Crystal & Symmetry & Method & Result \\
\hline
Fe4MnPd2Ni & P4/mmm & MACE-MPA-0 (machine-learned potential) & C44 96.93 GPa; Poisson's ratio ν$_H$ in the Hill approximation 0.305; v$_L$ (polycrystal) 5.050 km s⁻¹; polycrystalline transverse sound velocity 2.676 km s⁻¹; Debye temperature from elastic constants 378.8 K \\
CoRh$_3$As$_4$S$_4$ & R3, No. 146 & PET-OMat-S (machine-learned potential) & volume per atom 16 Å³/atom \\
Co3Ir & Immm & TM & electronic DOS in a window of about ±0.2 eV centered on the Fermi energy 1.118 states/eV per atom; mean Fermi velocity ⟨v$_F$⟩ 3.126 10⁵ m/s; degree of spin polarisation around E$_F$ -62.35 %; largest on-site spin moment 1.970 μB \\
Cs$_6$AgAuS$_2$ & P$\bar{6}$m2, No. 187 & r2SCAN meta-GGA & volume per atom 53 Å³/atom \\